RuFeCSe (Pmn21) (on the lattice of RuFeCS) was studied in GGA-PBEsol, where its nearest-neighbor distance averaged over all atoms equals 2.134 Å and its mean Se-site bond distance (CN = 6) equals 2.368 Å.
Within GGA-PBEsol, WReO$_6$ (#51) (remark: doubtful) is found to have an enthalpy of formation of -2.0 eV atom⁻¹.
ordered W$_{0.75}$Mo$_{0.25}$O$_3$ (#25) (biaxially strained by +2.25% in the (001) plane, cell otherwise fixed) was studied in GGA-PBE, where its nearest-neighbor distance averaged over all atoms equals 1.852 Å, its smallest first-neighbour distance of tungsten equals 1.770 Å and its maximum first-shell bond length around tungsten equals 1.949 Å.
Within GGA-PBEsol, BaHfSi₃O₉ (P6̄c2, No. 188) (+1.6% biaxial strain in the (0001) plane) is found to have an energy relative to the unstrained structure of 3.437 meV/atom and a mean biaxial stress (tension positive) of 2.642 GPa.
Within GGA-PBEsol, BaPbZr$_2$O$_6$ (#123) is found to have a theoretical electronic band gap of 3.3 eV.
wurtzite GaAs (#186) was studied in RPBE, where its lowest q = 0 optical phonon frequency ν$_{opt}$ (minus sign if imaginary) equals 55.26 cm⁻¹.
Within PBE+D3, ordered InSe$_{0.5}$S$_{0.5}$ (#187) is found to have a lowest q = 0 optical phonon frequency ν$_{opt}$ (minus sign if imaginary) of 17.27 cm⁻¹.
Within GLLB-SC, BiCl$_3$ (#221) (biaxially strained by +2% in the (001) plane, cell otherwise fixed) is found to have a theoretical electronic band gap of 2.5 eV.
Within HSE06@PBE, BaNCSCl (#11) (+1.5% [010] uniaxial strain) is found to have a theoretical minimum direct band gap of 5.399 eV.
ordered ZnS$_{0.5}$Se$_{0.5}$ (#115) was studied in GGA-PBEsol, where its mean atomic volume equals 21 Å^3/atom.
In$_2$Ga$_2$AlP$_5$ (#160) ((0001) plane strained biaxially by -1.2%) was studied in GFN1-xTB (tight binding), where its energy relative to the unstrained structure equals 2.923 meV/atom and its mean biaxial stress (tension positive) equals -1.678 GPa.
Within GGA-PBE, BaPbSn$_2$O$_6$ (#123) is found to have a mean atomic volume of 14 Å^3/atom.
VSnS$_4$ (#156) (moments aligned ferromagnetically) was studied in PBE+D3(BJ), where its mean atomic volume equals 20 Å^3/atom.
Within BLYP, Zr$_3$Si$_3$N$_8$ (#166) is found to have an effective mass of electrons of 0.55 m0.
GeSi3O8 (C2) was studied in rigid-ion Morse (force field), where its mean atomic volume equals 14 Å^3/atom.
PbSi$_5$C$_6$ (#157) was studied in r2SCAN meta-GGA (remark: doubtful), where its effective mass of electrons equals 0.81 m0.